TiAlAs (Fdd2), +2.4% biaxial strain in the (001) plane by r²SCAN → longest Ti–neighbour distance in the first coordination sphere 2.952 Å, perpendicular strain ε_⊥ along the (001) normal -0.647 %
TaVC2 (P63mc), at 5 GPa by optB88-vdW → average DOS within approximately ±0.2 eV of the Fermi level 0.621 states/eV per atom
HfWN2 (P-3m1) by GGA-PBEsol → average DOS within approximately ±0.2 eV of the Fermi level 0.212 states/eV per atom, Fermi-surface average of v_F 4.347 10⁵ m/s
Mo4AlS8 (F-43m) by GGA-PBEsol (remark: doubtful: the smearing may have much effect on the result) → spin polarization around the Fermi energy -5.27 %, largest on-site spin moment 0.100 μB